Calculated properties

## cubic ZrBaO3 (space group Pm-3m), P replacing O, 1 in 24
r2SCAN meta-GGA results
total spin moment per cell: 1 μ_B
max. atomic spin moment ms: 0.468 μ_B

## monoclinic KCrC4H4O10 (space group C2/m), neutral H vacancy, 40-atom cell
r2SCAN meta-GGA results
total spin moment per cell: 5.001 μ_B
max. atomic spin moment ms: 2.835 μ_B

## monoclinic ZnMgSSe (space group Pm), I replacing Se (site 4 of 4), 1 in 8
GGA-PBEsol results
remark: doubtful: the moment doesn't fit the electron count, so bands are partly filled on this k-mesh
total spin moment per cell: 0.741 μ_B
max. atomic spin moment ms: 0.098 μ_B

## CrVO4-type InPO4, Pb replacing In, 1 in 8
SCAN+rVV10 results
total spin moment per cell: 1 μ_B
max. atomic spin moment ms: 0.309 μ_B

## MnMg2Cl6, O replacing Cl (next to 1 Mg and 2 Mn) in a sheet, 1 in 18
r2SCAN+rVV10 results
total spin moment per cell: 14 μ_B
max. atomic spin moment ms: 4.551 μ_B

## trigonal Cs3Cl2Br (space group P-3m1), O replacing Cl, 1 in 8
DFT-LDA results
total spin moment per cell: 1.002 μ_B
max. atomic spin moment ms: 0.733 μ_B

## Li2SrSiO4 (space group I-42m), neutral Li vacancy, 32-atom cell
r2SCAN-L results
total spin moment per cell: 1 μ_B
max. atomic spin moment ms: 0.103 μ_B

## orthorhombic MnCu2SiSe4 (space group Pmn2_1), Bi replacing Si, 1 in 4
GGA-PBEsol results
total spin moment per cell: 19 μ_B
max. atomic spin moment ms: 4.109 μ_B

## orthorhombic Ga2ZnO4 (space group Imma), neutral Zn vacancy, 28-atom cell
HSE06 hybrid DFT results
total spin moment per cell: 2 μ_B

## L10 RhV, Co replacing vanadium, 1 in 16
GGA-PBEsol results
remark: doubtful
total spin moment per cell: 1.089 μ_B

## orthorhombic HMnNiO3 (space group Cmc2_1), Ag replacing Mn, 1 in 4
r2SCAN+rVV10 results
total spin moment per cell: 4 μ_B
max. atomic spin moment ms: 3.356 μ_B

## monoclinic ZnLaF5 (space group C2/c), neutral Cu interstitial defect, 28-atom cell
r2SCAN+D3(BJ) results
total spin moment per cell: 1 μ_B
max. atomic spin moment ms: 0.274 μ_B